Calculated properties

CdZnS2 (space group P3m1), -2.4% uniaxial strain along [0001]; DFT (PBE); energy relative to the unstrained cell 3.903 meV/atom; uniaxial stress, positive in tension -2.159 GPa